DFT results

Cd2Hg4Se3S3 in P1, No. 1, +1% isotropic strain within the (010) plane
functional: r²SCAN
E(ε) − E(0): 1.232 meV/atom
average in-plane stress (tensile positive): 0.763 GPa

TaVTi2Se8 in P-1, No. 2, fixed TaVSn2Se8 cell
functional: r²SCAN
D(E) averaged from about 0.4 eV below to about 0.4 eV above EF: 0.350 states/eV per atom
spin polarisation in the vicinity of the Fermi level: 49.50 %
maximum local spin moment: 1.883 Bohr magnetons

RbAsH4 in C2, No. 5
functional: RPA@r2SCAN
remark: doubtful: it includes the strain energy of another functional's geometry
E_form: 0.04 eV per atom

La3TiSb5 in P63/mcm
functional: GGA-PBEsol
cell volume per atom: 26.6 Å³/atom

Cs2TlAlCl6 in Fm-3m, No. 225
functional: GGA-PBEsol
cell volume per atom: 30.2 Å³/atom

MnCu5P in P4/mmm, No. 123
functional: LDA
theoretical band-gap energy: 0.00 eV

NiPdSe2 in Pnnm, No. 58
functional: PBEsol+DMFT
maximum PM-phase persistent d-shell moment: 0.138 Bohr magnetons
largest instantaneous d-electron local moment: 1.047 Bohr magnetons
quasiparticle mass renormalisation: 1.270

ZrPd2Co in P4/mmm, No. 123
functional: PBEsol+DMFT
maximum PM-phase persistent d-shell moment: 0.589 Bohr magnetons
largest instantaneous d-electron local moment: 1.476 Bohr magnetons
quasiparticle mass renormalisation: 1.770

Bi2YS4Cl in C2/m, at 1.5 GPa
functional: GGA-PBEsol
theoretical Eg^dir: 1.793 eV

ScHI2 in R3m, No. 160, +3% [1-100]/[0001] shear strain
functional: r2SCAN+D3(BJ)
direction-averaged hole mass mh (harmonic mean): 0.998 m₀
E(ε) − E(0): 0.527 meV/atom
shear component of the stress tensor: 0.251 GPa

TaNb5C3S6 in Cm, No. 8
functional: HSE06+D3(BJ)
E_form: -1.11 eV per atom

V2MoGe2Si4 in C2, at 6 GPa
functional: PET-OMat-S (machine-learned potential)
cell volume per atom: 13.2 Å³/atom